First-principles data

We ran LAK on KCaCoH6 (F-43m, #216) and found that its ΔHf is -0.42 eV per atom.
We ran PET-OMat-S (machine-learned potential) on Zn4SSe2Te (R3m, #160) and found that its ΔHf is -0.64 eV per atom.
We ran DFT (r2SCAN) on ZrTiPtSe6 (P3m1, #156) (remark: doubtful: it includes the strain energy of another functional's geometry) and found that its ΔHf is -1.10 eV per atom.
We ran r2SCAN+SOC on ZrTiZn (P4/mmm, #123) and found that its ΔHf is -0.17 eV per atom.
When Sc2Ni2Sn (Cmmm, #65) is calculated with DFT (PBEsol), the ΔHf is -0.64 eV per atom.
When MgMnNi4Au2N2 (I4/mmm, #139) is calculated with r2SCAN+rVV10 (remark: not the ground state), the ΔHf is -0.31 eV per atom.
We ran WC on Mg2SeTe (P4/mmm) (remark: doubtful: it includes the strain energy of another functional's geometry) and found that its ΔHf is -1.02 eV per atom.
When LaPd2Al (R-3m, #166) is calculated with hybrid DFT (HSE06), the ΔHf is -1.03 eV per atom.
We ran TM on ScNi2In (Fm-3m) and found that its ΔHf is -0.46 eV per atom.
We ran DFT (r2SCAN) on Zr3In (Pmmm, #47) and found that its ΔHf is -0.23 eV per atom.
When Sc3HfZr2Ru6 (Immm, #71) is calculated with PET-OMat-S (machine-learned potential), the ΔHf is -0.66 eV per atom.
We ran DFT (r2SCAN) on Sr2MnSO6 (Fm-3m, #225) (remark: not the ground state) and found that its ΔHf is -2.16 eV per atom.
When CoNi3F4Br4 (Cm) is calculated with rVV10 (remark: not the ground state), the ΔHf is -1.18 eV per atom.
When LaSF (P6_3/mmc, #194) is calculated with DFT (PBEsol), the ΔHf is -3.12 eV per atom.
When MgHg2ZnS4 (R3m, #160) is calculated with r2SCAN+D3(BJ)-ATM, the ΔHf is -0.79 eV per atom.
We ran hybrid DFT (HSE06) on MoGeSi (C2/c, #15) (remark: doubtful: it includes the strain energy of another functional's geometry) and found that its ΔHf is -0.23 eV per atom.
When La3ZnAl3Si2 (P-62m, #189) is calculated with PET-OMat-S (machine-learned potential), the ΔHf is -0.54 eV per atom.
We ran DFT (r2SCAN) on Zr2Ir2BiSb (P-4m2, #115) and found that its ΔHf is -0.95 eV per atom.
We ran DFT (LDA) on HfRuIrTl (F-43m, #216) and found that its ΔHf is -0.30 eV per atom.
We ran mBEEF on RuPtAl2 (Pmmm, #47) and found that its ΔHf is -1.11 eV per atom.
We ran PET-OMat-S (machine-learned potential) on CaFe2As2 (P-3m1, #164) (remark: not the ground state) and found that its ΔHf is -0.42 eV per atom.
When Cd6SeTe5 (R3, #146) is calculated with MACE-MPA-0+D3(BJ) (machine-learned potential), the ΔHf is -0.39 eV per atom.
When InGa4AlN6 (P3m1) is calculated with PET-OMAD-S (machine-learned potential), the ΔHf is -0.61 eV per atom.
When ScAgS2 (C2) is calculated with DFT (PBEsol), the ΔHf is -1.27 eV per atom.